Simulation summary

formula  space group  case  method  density of states within about 0.4 eV of the Fermi level [states/eV per atom]
LaSc2Zn  P4/mmm  neutral Zn vacancy, 32-atom cell  r²SCAN  1.236
Hf2RuGe2  P4/mbm  neutral Ru vacancy, 30-atom cell  mBEEF  0.355